Within DD-RSH-CAM, As at an interstitial site (As_{i}) in diamond-cubic germanium in No. 227 is found to have a distance from the As atom to its nearest neighbour, Ge (charge +1) of 2.42 Å and a distance from the As atom to its nearest neighbour, Ge (charge -1) of 2.29 Å.